First-principles data

- ZrPdAl2 (Cmcm): r2SCAN meta-GGA total magnetic moment per atom 0.0 μB per atom
- bcc rhenium: r2SCAN meta-GGA total magnetic moment per atom 0.0 μB per atom
- Ba3GeCl2 (Immm, #71): r²SCANh total magnetic moment per atom 0.0 μB per atom
- ordered AgGaSe1.5S0.5 (C2, #5): r²SCANh total magnetic moment per atom 0.0 μB per atom
- tetragonal pentatantalum trisilicide: DFT (PBEsol) total magnetic moment per atom 0.0 μB per atom
- Cu3AsS4 (Pmn21): HSE06 hybrid DFT total magnetic moment per atom 0.0 μB per atom
- CaCuZn3 (Cmcm, #63): r²SCAN+rVV10 total magnetic moment per atom 0.0 μB per atom
- bismuth cuprate (P4/ncc, #130): r2SCAN meta-GGA total magnetic moment per atom 0.0 μB per atom
- RbEr2Cu3Se5 (Cmcm, #63): r²SCAN+rVV10 (remark: 4f moments left out) total magnetic moment per atom 0.0 μB per atom
- ordered BeTe0.5Se0.5 (I-42d, #122): HSE06+D3 total magnetic moment per atom 0.0 μB per atom
- Pd7TlGe2 (I4/mmm, #139): r2SCAN meta-GGA total magnetic moment per atom 0.0 μB per atom
- Lu6Cu23 (Fm-3m, #225): r2SCAN meta-GGA total magnetic moment per atom 0.0 μB per atom